{"formula": "bare W(110) versus amorphous SiO2 with 4.1 OH per nm²", "case": "initial uptake of HfCl4 after the inhibitor benzaldehyde (100 Pa; a full layer wherever it stays), precursor at 10 Pa", "xc": "transition-state theory on rev-vdW-DF2//r2SCAN+rVV10 (no better than guessing on published processes)", "remark": "this method missed its lab check on sticking probabilities; first steps on ideal surfaces, not a film's selectivity; one patch of a glass that a learned potential made; the limits are for a further step that takes 1 s or no time; the slab has a lower form; this approach missed its lab check on selectivity; uptake on W(110) is rough", "lower limit of log10 r_uptake(W(110)) − log10 r_uptake(SiO2) at 150 °C": -2.3, "lower limit of log10 r_uptake(W(110)) − log10 r_uptake(SiO2) at 250 °C": -4.9, "lower limit of log10 r_uptake(W(110)) − log10 r_uptake(SiO2) at 350 °C": -6.3, "upper limit of the common logarithm of the uptake rate on W(110) divided by that on SiO2, 150 °C": 0.1, "upper limit of the common logarithm of the uptake rate on W(110) divided by that on SiO2, 250 °C": 0.4, "upper limit of the common logarithm of the uptake rate on W(110) divided by that on SiO2, 350 °C": 1.0}